Simulation summary

InAl2Ga3PAs5 (Cm) by TPSS (remark: doubtful: it includes the strain energy of another functional's geometry) -> energy relative to the composition-weighted average of InAl₅PAs₅ and InGa₅PAs₅ in their Cm forms 1.012 meV per atom